| Crystal | Case | Method | Remark | Result |
|---|---|---|---|---|
| oxygen vacancy (V_O) in the vicinity of the β-Ga2O3(-201)/amorphous SiO2 interface | 6.1 Å into the β-Ga2O3 from interface 1, total charge 0, reaction: the O vacancy + H2 → 2 H on its cations | HISS + transition-state theory with a kT/h prefactor | one path at one site in one model; the H2 is bound to the site; not checked against measurements | log10 of the zero-point-corrected reverse rate per second (at 125 °C) -12.6; log10 of the zero-point-corrected reverse rate per second (at 400 °C) -1.9 |
| the reaction HCOOH* → HCO* + OH* on Mo(321) precovered with 2.7 CH2CHCH2 per nm² | 1.11 nm² cell | optB88-vdW//rev-vdW-DF2 | not checked against measurements | reaction energy (each species adsorbed separately) -1.47 eV |
| reaction Al(CH3)ClF* → Al(CH3)Cl* + F* on Al-terminated D023-ZrAl3(110) | - | rev-vdW-DF2 | - | Al-F distance in the transition state (breaking bond) 3.36 Å; magnitude of the transition state's imaginary frequency (rigid slab) 77 cm-1; net Bader charge on the adsorbate in the transition state -1.43 e; zero-point correction to the forward barrier -0.02 eV |
| amorphous In-Ga-Zn oxide (In:Ga:Zn = 1:2:1) | O atom (bonded to 2 In and 2 Zn; 2.77 Å from the defect) at interstitial H (charge +1; as a hydroxyl; nearest metals Ga at 2.4 Å, Ga at 2.5 Å, In at 2.6 Å, Ga at 2.7 Å and In at 3.0 Å) | HSE06 on r2SCAN geometries | such values missed their lab check; a learned potential made the glass | quadrupole coupling C_Q of ¹⁷O -2.40 MHz |
| O vacancy with added H and F near the interface of amorphous Al2O3 on β-Ga2O3(-201) | depth in a-Al2O3 = 1.1 Å, relative to interface 1 | HSE06 hybrid DFT | one site in one model; its depth differs with its charge | net spin moment (charge state +2) 0.00 μB |
| rupture of the Si–N linkage of the SiF2-NH moiety in a ring-shaped silicon nitride model cluster, SiF2NH(SiH2NH), by H3PO4 in water | 3 extra explicit H2O, [etchant] = 1 M, associative pathway | ωB97M-V/SMD//B3LYP-D4 | this method missed its lab check; no saddle was found, so a constrained structure stands in for it | electronic energy of the first transition state relative to the separated reactants (Si-O forms) -18.3 kJ/mol |
| In-centred dangling bond with As₂O₂ back-bonding near the In-terminated InAs(001)/Al2O3 interface | 1.0 Å into the InAs from interface 1, the upper cation-terminated (001) face of InAs against Al2O3, total charge 0, reaction: In• + NH3 → In-NH2 + H | r2SCAN + harmonic transition-state theory | one path at one site in one model; an end point may not be fully relaxed; may include a change elsewhere in the stack; the released atom ends up bonded, not free; only H's modes are counted; no tunnelling; not checked against measurements | kinetic isotope effect on the reverse rate, hydrogen over deuterium (at 125 °C) 1.7; kinetic isotope effect on the reverse rate, hydrogen over deuterium (at 400 °C) 1.5 |
| BaZrO3 (perovskite, 8 f.u.) with 1 Ga-for-Zr and 1 Nb-for-Zr substitutions | most stable configuration found, cell and ions fully relaxed, C2/m symmetry | r2SCAN+rVV10 | not checked against measurements; its symmetry isn't settled | mean bond length of Ga 2.055 Å; shortest bond of Ga 2.017 Å; effective coordination number of Ga 5.7; largest displacement of Ga from its ideal site 0.00 Å; largest displacement of O from its ideal site 0.10 Å |
| In-Ga-Zn oxide (amorphous, 2:1:3 metal atomic ratio) | O atom (neighbours Zn at 1.93 Å (which has 4 O), Zn at 1.96 Å (5 O), Zn at 1.99 Å (4 O), Zn at 2.06 Å (4 O)), defect-free, melt-quenched sample 5, broadened by 1 eV, energy scale aligned to the experimental peak of ZnO | LAK with a full core hole on r2SCAN geometries | not checked against measurements; a learned potential made the glass | peak cross-section of the O K-edge absorption (1st of 3 peaks) 1.14 Mb; peak cross-section of the O K-edge absorption (2nd of 3 peaks) 1.16 Mb; peak cross-section of the O K-edge absorption (3rd of 3 peaks) 0.37 Mb |
| interstitial H in amorphous In-Si oxide (In:Si = 14:1) | 152-atom sample no. 5, Fermi level at the conduction band minimum, against ½H2 | HSE06 (relaxed in HSE06) | a learned potential made the glass; the activation energy is too high, to judge by measurements on In-Ga-Zn oxides | lowest formation energy plus long-range migration barrier (charge +1) -0.26 eV |
| vacant O site near the interface of SiO2 on the (001) surface of Si0.5Ge0.5 strained to Si | 2.0 Å into the amorphous SiO2 from interface 1, total charge 0, reaction: Si-Si + H2 → Si-H + H-Si | RPBE | one path at one site in one model; may include a change elsewhere in the stack; not checked against measurements | forward barrier 1.90 eV; reverse barrier 2.10 eV; reaction energy (final less initial state) -0.20 eV |
| magnesia | nickel hopping between interstitial positions, path: the lowest for long-range travel, charge +2 | GGA-PBEsol | a rival form or path lies close; the supercell may bias an open shell's anisotropy; not checked against measurements | lowest principal value of the saddle's elastic dipole less the ground state's orientation average (positive if it expands the crystal) -15.8 eV; middle principal value of the saddle's elastic dipole less the ground state's orientation average (positive if it expands the crystal) 7.3 eV; highest principal value of the saddle's elastic dipole less the ground state's orientation average (positive if it expands the crystal) 9.7 eV |
| the aqueous cleavage of the Ge-Si bond of GeH2(SiH3)-SiH3 (a cluster model of SiGe) by HF2⁻ | no further explicit waters, etchant at 1 mol/L, direct path with no adduct | LC-ωPBE-D3(BJ)/SMD//B3LYP-D4 | this method missed its lab check; with so few waters the barrier may be far off; ωB97M-V's barriers for Ge and SiGe are far above those from measured etch rates | Gibbs energy barrier at 25 °C (largest rise from the reactants or any minimum reached first) 154.5 kJ/mol; log10 of the Eyring rate per bond in s⁻¹ (25 °C, 1 mol/L of etchant) -14.3 |
| In-Ga-Zn oxide (amorphous, 2:1:1 metal atomic ratio) | In atom (bonded to 5 O; 3.90 Å from the defect) at an O vacancy with one H 2.1 Å away (charge -1; as H on metal; the missing O was bonded to 2 Ga and 1 Zn; the metals nearest to the vacant site are Ga at 1.6 Å, Zn at 1.9 Å, Ga at 1.9 Å, Ga at 2.7 Å and Zn at 3.4 Å) | HSE06 on r2SCAN geometries | such values missed their lab check, which had only other elements; a learned potential made the glass; it may ionize in a larger cell; metals trap two of the electrons, and in HSE06 such forms are almost never as stable as charge +1 | quadrupole coupling C_Q of ¹¹⁵In -177 MHz |
| antipolar Pbca phase of HfO2 with Sr substituted on 6.25% of the cation sites and 3.12% of the O sites vacant for charge compensation | in-plane lattice fixed to the polar phase's (001) plane at +2% biaxial strain, most stable orientation of this phase, one Hf30Sr2O62 special quasirandom structure | HSE06 on r2SCAN+rVV10 geometries | not checked against measurements | theoretical band gap (counting any defect levels) 5.8 eV |
| β-Si3N4(0001) with 6.0 NH2 and 6.0 NH per nm² | reaction N-SiH2(NEt2)* + NH2 → N-SiH2(NH2)* + NEt2 (ligand's substitution by a radical; following N-H* + SiH2(NEt2)2 → N-SiH2(NEt2)* + HNEt2; the grafted Si is bonded to one NH of the surface), 1.50 nm² cell | rev-vdW-DF2//r2SCAN+rVV10 | not checked against measurements | activation barrier (from the start of the path) 0.15 eV; transition-state energy (relative to the separated reactants) -0.17 eV; reverse barrier (from the adsorbed products) 0.67 eV; overall barrier (largest rise from any state to a later one, desorption included) 0.23 eV |
| orthorhombic Pca2₁ ZrO2 | lattice-matched to the polar phase's (011) plane under -1% biaxial strain, in its own preferred orientation by energy | DFT-LDA | not checked against measurements | energy relative to the polar Pca21 film 0.0 meV per formula unit |
| interstitial hydrogen in amorphous SnO2 | model 2 (156 atoms/cell) | DD-PBE0 + transition-state theory with r2SCAN prefactors | a learned potential made the glass; the activation energy is too high, to judge by measurements on In-Ga-Zn oxides | log10 of the defect's diffusivity in cm²/s (charge +1, at 100 °C) -22.5; log10 of the defect's diffusivity in cm²/s (charge +1, at 200 °C) -17.9; log10 of the defect's diffusivity in cm²/s (charge +1, at 300 °C) -14.9; log10 of the defect's diffusivity in cm²/s (charge +1, at 400 °C) -12.8 |
| intermediate in the aqueous oxidation of the Si-H bond of SiH(SiH3)F-H (a cluster model of silicon) by HO2⁻ | 3 further explicit waters, etchant at 1 mol/L, multistep oxidation; at this point: adduct | B3LYP-D4/C-PCM | - | Si-H distance (bond to the leaving group) 1.493 Å; Si-O distance (new bond) 1.846 Å; angle between the new bond and the bond to the leaving group 92 degrees |
| wurtzite GaN with In on 8.33% of the cation sites | (0001) film at -2% biaxial strain, one quasi-random Ga44In4N48 cell, lowest unconstrained path found for polarization reversal in 48 formula units | r2SCAN+rVV10 | - | volume per cation site (at the transition state) 23.11 Å³; c/a ratio (at the transition state) 1.719; theoretical band gap (at the transition state) 2.1 eV |
| amorphous oxide of In and Ga in the atomic ratio 1:2 | O atom (bonded to 1 In and 2 Ga; 2.61 Å from the defect) at an O vacancy holding two H (charge 0; as two H on metals; the missing O was bonded to 3 Ga; nearest metals Ga at 1.9 Å, Ga at 2.3 Å, Ga at 2.7 Å, Ga at 3.0 Å and Ga at 3.3 Å) | r2SCAN meta-GGA | such values missed their lab check; a learned potential made the glass; includes a lasting rearrangement of the glass | quadrupole coupling C_Q of ¹⁷O 5.15 MHz; field-gradient asymmetry η 0.71 |
| In-Ga-Zn oxide (amorphous, 1:3:2 metal atomic ratio) | Ga atom (bonded to 4 O; 3.89 Å from the defect) at an O vacancy (charge 0; the missing O was bonded to 3 Ga; nearest metals Ga at 1.6 Å, Ga at 2.5 Å, Zn at 2.6 Å, Ga at 2.6 Å and Ga at 3.3 Å) | r2SCAN meta-GGA | such values missed their lab check; a learned potential made the glass | quadrupole coupling C_Q of ⁷¹Ga 17.0 MHz; field-gradient asymmetry η 0.52 |
| amorphous In-Ga oxide (In:Ga = 3:1) | In atom (bonded to 6 O; 2.79 Å from the defect) at interstitial H (charge -1; as a hydroxyl; nearest metals Ga at 2.4 Å, In at 2.6 Å, In at 2.7 Å, In at 2.8 Å and In at 2.9 Å) | r2SCAN meta-GGA | not checked against measurements; a learned potential made the glass; metals trap two of the electrons, and in HSE06 such forms are almost never as stable as charge +1; includes a lasting rearrangement of the glass; without the cell's charged background, about 0.2 eV higher per unit of positive charge; with the core hole its sign may differ | initial-state In 1s binding-energy shift (relative to its element's mean in the defect-free film) -0.28 eV; initial-state In 1s binding-energy shift (relative to the same atom without the defect) 0.13 eV |
| the reaction Si2Cl6* → SiCl2SiCl3* + Cl* on Si-terminated IrSi(011) (axes b < a < c) precovered with 19.1 Ir per nm² | 1.57 nm² cell | rev-vdW-DF2 | the surface itself rearranges; the saddle is mainly another motion than the bond's breaking | Si-Cl distance in the transition state (breaking bond) 2.08 Å; magnitude of the transition state's imaginary frequency (rigid slab) 38 cm-1; net Bader charge on the adsorbate in the transition state 0.03 e; zero-point correction to the forward barrier -0.01 eV |